r²SCAN gives C on the Si sublattice at the C-terminated core of the 90° basal-plane Shockley partial in silicon carbide (SiC) [P6₃mc, No. 186] (4H polytype, Burgers vector 1/3⟨1-100⟩, line along ⟨11-20⟩, glide plane (0001), core structure: glide set, with the double-period reconstruction, one defect per 12.3 Å of line) a dNN(C), bulk, q = 0 of 1.67 Å, a Löwdin partial charge of C in the bulk for the 0 charge state of 0.11 e and a bulk defect relaxation volume (q = 0) of -9.8 Å^3.